First-principles data

* clean (100) surface of copper, surface Cu atom (bonded to 8 Cu, and to C of the adsorbate; 0.1 Å above the adsorbate-free surface's top heavy atom; one of 2 alike) beside reacted InMe3 (split into CH3In (on Cu) and 2 × CH3 (on Cu)), adsorbate coverage of 0.99 per nm²: r2SCAN ΔSCF on r2SCAN+rVV10 geometries (remark: its lab check passed, but had no case like this; other products may be lower) core-level Cu 2p3/2 binding energy (from the Fermi level, calibrated to one measured line) 932.61 eV, core-level Cu 2p3/2 binding-energy shift (relative to the substrate's own line) -0.20 eV, initial-state part of the Cu 2p3/2 shift (relative to the substrate's own line) -0.32 eV, final-state (screening) part of the Cu 2p3/2 shift (relative to the substrate's own line) 0.12 eV